At the HSE06 level, Zn4In2AsPN8 [Pm, no. 6] (remark: doubtful: it includes the strain energy of another functional's geometry) shows an energy of mixing ΔE_mix (reference states: Zn2InPN4 and Zn2InAsN4, both in space group Pmn21) of 4.594 meV per atom.